Computed values

Calculations on the point defect Prᵢ in CsPrS₂ (space group #166) with r2SCAN+rVV10 with HSE06 band edges yield a number of unpaired electrons outside 4f shells in charge state +3 of 0.00, a number of unpaired electrons outside 4f shells in charge state +2 of 1, a number of unpaired electrons outside 4f shells in charge state +1 of 2 and a number of unpaired electrons outside 4f shells in charge state 0 of 3.